1. tetragonal HfSiO₄ [I4₁/amd], O vacancy defect neighboring an Y atom occupying a Hf lattice site, most stable configuration of each charge state: HSE06 (remark: not checked against measurements) defect level E(+1/-1) − Ev, hydrostatic strain with ΔV/V₀ = -1.5% 3.632 eV, defect level E(+1/-1) − Ev, hydrostatic strain with ΔV/V₀ = +1.5% 3.706 eV, thermodynamic transition level ε(+1/-1) relative to the valence band maximum under -2% biaxial strain in the (001) plane 3.636 eV, thermodynamic transition level ε(+1/-1) relative to the valence band maximum under +2% biaxial strain in the (001) plane 3.692 eV, (+1/-1) charge transition level above the VBM at -1% strain under uniaxial stress along [100], most favorable defect orientation 3.678 eV, (+1/-1) charge transition level above the VBM at +1% strain under uniaxial stress along [100], most favorable defect orientation 3.699 eV
2. β-Si₃N₄ [P6₃/m], Ge atom occupying a Si lattice site neighboring a C atom occupying a Si lattice site, most stable configuration of each charge state: HSE06 (remark: the supercell may bias an open shell's anisotropy; its two charges lie on unlike sites or axes; a charge isn't stable at this strain; not checked against measurements) defect level E(0/-1) − Ev, hydrostatic strain with ΔV/V₀ = -1.5% 4.333 eV, thermodynamic transition level ε(0/-1) relative to the valence band maximum under +2% biaxial strain in the (001) plane 4.074 eV
3. alpha-quartz SiO₂, K in an interstitial position neighboring an Al atom occupying a Si lattice site, most stable configuration of each charge state: HSE06 (remark: the supercell may bias an open shell's anisotropy; depends on the cell's size; not checked against measurements) defect level E(+1/0) − Ev, hydrostatic strain with ΔV/V₀ = -1.5% 0.555 eV, defect level E(+1/0) − Ev, hydrostatic strain with ΔV/V₀ = +1.5% 0.536 eV, thermodynamic transition level ε(+1/0) relative to the valence band maximum under -2% biaxial strain in the (001) plane 0.549 eV, thermodynamic transition level ε(+1/0) relative to the valence band maximum under +2% biaxial strain in the (001) plane 0.533 eV, (+1/0) charge transition level above the VBM at -1% strain under uniaxial stress along [100], most favorable defect orientation 0.581 eV, (+1/0) charge transition level above the VBM at +1% strain under uniaxial stress along [100], most favorable defect orientation 0.537 eV
4. monoclinic HfO2 [P21/c], N on O's site next to Sn on Hf's site, in its lowest form at each charge: HSE06 (remark: its two charges lie on unlike sites or axes; not checked against measurements) defect level E(+1/-1) − Ev, hydrostatic strain with ΔV/V₀ = -1.5% 1.750 eV, defect level E(+1/-1) − Ev, hydrostatic strain with ΔV/V₀ = +1.5% 1.730 eV, thermodynamic transition level ε(+1/-1) relative to the valence band maximum under -2% biaxial strain in the (001) plane 1.820 eV, defect level E(+1/-1) − Ev, uniaxially stressed along [100] to -1% strain 1.770 eV, defect level E(+1/-1) − Ev, uniaxially stressed along [100] to +1% strain 1.700 eV
5. zinc-blende ZnSe [F-43m], In on Zn's site next to a vacancy of Se, in its lowest form at each charge: HSE06 (remark: not checked against measurements) defect level E(+1/-1) − Ev, hydrostatic strain with ΔV/V₀ = -1.5% 2.045 eV, defect level E(+1/-1) − Ev, hydrostatic strain with ΔV/V₀ = +1.5% 2.170 eV, (+1/-1) transition level above the valence band maximum under +2% biaxial (001) in-plane strain, for the lowest-energy orientation 2.041 eV, (+1/-1) charge transition level above the VBM at +1% strain under uniaxial stress along [110], most favorable defect orientation 2.086 eV
6. cubic C [Fd3̄m], substitutional Mo impurity, most stable configuration of each charge state: HSE06 defect level E(0/-1) − Ev, hydrostatic strain with ΔV/V₀ = -1.5% 4.044 eV, defect level E(0/-1) − Ev, hydrostatic strain with ΔV/V₀ = +1.5% 4.027 eV, (0/-1) transition level above the valence band maximum under -2% biaxial (001) in-plane strain, for the lowest-energy orientation 3.789 eV, (0/-1) transition level above the valence band maximum under +2% biaxial (001) in-plane strain, for the lowest-energy orientation 3.678 eV, (0/-1) charge transition level above the VBM at -1% strain under uniaxial stress along [110], most favorable defect orientation 3.960 eV, (0/-1) charge transition level above the VBM at +1% strain under uniaxial stress along [110], most favorable defect orientation 3.953 eV
7. 4H-SiC [P6₃mc], B atom occupying a C lattice site neighboring an Al atom occupying a Si lattice site, most stable configuration of each charge state: HSE06 (remark: its two charges lie on unlike sites or axes; not checked against measurements) defect level E(+4/0) − Ev, hydrostatic strain with ΔV/V₀ = -1.5% 0.172 eV, defect level E(+4/0) − Ev, hydrostatic strain with ΔV/V₀ = +1.5% 0.088 eV, thermodynamic transition level ε(+4/0) relative to the valence band maximum under -2% biaxial strain in the (001) plane 0.132 eV, (+4/0) charge transition level above the VBM at -1% strain under uniaxial stress along [100], most favorable defect orientation 0.065 eV, (+4/0) charge transition level above the VBM at +1% strain under uniaxial stress along [100], most favorable defect orientation 0.061 eV
8. 2H-AlN, Zr atom occupying an Al lattice site neighboring a Si atom occupying an Al lattice site, most stable configuration of each charge state: HSE06 (remark: the pair may not be bound; not checked against measurements) defect level E(+2/+1) − Ev, hydrostatic strain with ΔV/V₀ = -1.5% 3.916 eV, defect level E(+2/+1) − Ev, hydrostatic strain with ΔV/V₀ = +1.5% 3.891 eV, thermodynamic transition level ε(+2/+1) relative to the valence band maximum under -2% biaxial strain in the (001) plane 4.154 eV, thermodynamic transition level ε(+2/+1) relative to the valence band maximum under +2% biaxial strain in the (001) plane 3.677 eV, (+2/+1) charge transition level above the VBM at -1% strain under uniaxial stress along [100], most favorable defect orientation 3.932 eV, (+2/+1) charge transition level above the VBM at +1% strain under uniaxial stress along [100], most favorable defect orientation 3.845 eV